{"formula": "BaY₂MnS₅", "sg": "I4/mcm", "xc": "r2SCAN", "highest phonon frequency [cm-1]": 418, "highest longitudinal phonon frequency at gamma [cm-1]": 414, "mean phonon frequency [cm-1]": 175, "Debye temperature of the mean phonon frequency [K]": 336, "widest phonon gap [cm-1]": 75, "zero point energy [meV/atom]": 32.6}
{"formula": "LaZnSbO", "sg": "P4/nmm", "case": "holes", "xc": "r2SCAN + spin-orbit coupling", "remark": "The undoped crystal's own electrons and holes change the coefficient by 10 μV/K or more up to 10¹⁹ per cm³ at 300 K, up to 10²⁰ at 600 K and up to 10²⁰ at 900 K, and the second set's often at heavier doping and lower temperature too. Those values, of which some even have their sign reversed, hang on the gap, and on giving electrons and holes the same relaxation time. r2SCAN can close a real gap. HSE06 gives these bands a gap of 0.36 eV", "Seebeck coefficient at 300 K (doping 1e+18 per cm³) [μV/K]": -37, "Seebeck coefficient at 300 K (doping 1e+19 per cm³) [μV/K]": 82, "Seebeck coefficient at 300 K (doping 1e+20 per cm³) [μV/K]": 92, "Seebeck coefficient at 300 K (doping 1e+21 per cm³) [μV/K]": 37}
{"formula": "Cd₅(BO₃)₃F", "sg": "Cm", "case": "hole transport", "xc": "HSE06 + spin-orbit coupling", "remark": "The holes are so heavy that they may hop rather than move in bands, which the calculation assumes", "Seebeck coefficient at 900 K (doping 1e+18 per cm³) [μV/K]": 852, "Seebeck coefficient at 900 K (doping 1e+19 per cm³) [μV/K]": 654, "Seebeck coefficient at 900 K (doping 1e+20 per cm³) [μV/K]": 455, "Seebeck coefficient at 900 K (doping 1e+21 per cm³) [μV/K]": 257}
{"formula": "GdBiO₄", "sg": "P2₁/c", "case": "at a temperature of 300 K", "xc": "r2SCAN", "frequency below which heat is carried (50%) [cm-1]": 46, "frequency below which heat is carried (90%) [cm-1]": 142}
{"formula": "BaLa₂Sc₂O₇", "sg": "P4₂/mnm", "case": "at a temperature of 600 K", "xc": "r2SCAN", "lattice thermal conductivity (a) [W/(m K)]": 2.1, "lattice thermal conductivity (b) [W/(m K)]": 2.1, "lattice thermal conductivity (c) [W/(m K)]": 2.1}
{"formula": "Ti₂VO₄", "sg": "Fdd2", "xc": "r2SCAN+U", "energy above hull [meV/atom]": 49, "density [g/cm³]": 4.71}
{"formula": "SrAg2GeSeS3", "sg": "P1", "xc": "r2SCAN", "remark": "signs depend on the cell's orientation", "ions' part of the Pockels coefficient (r43) [pm/V]": 2.77, "ions' part of the Pockels coefficient (r11) [pm/V]": -1.46, "ions' part of the Pockels coefficient (r53) [pm/V]": 2.15, "ions' part of the Pockels coefficient (r22) [pm/V]": -1.34, "ions' part of the Pockels coefficient (r21) [pm/V]": 1.30, "ions' part of the Pockels coefficient (r62) [pm/V]": 1.24}
{"formula": "beta-trilithium vanadate", "xc": "r2SCAN", "rms displacement at 298 K (Li, a) [Å]": 0.107, "rms displacement at 298 K (Li, b) [Å]": 0.108, "rms displacement at 298 K (Li, c) [Å]": 0.120, "rms displacement at 298 K (V, a) [Å]": 0.073, "rms displacement at 298 K (V, b) [Å]": 0.074, "rms displacement at 298 K (V, c) [Å]": 0.084}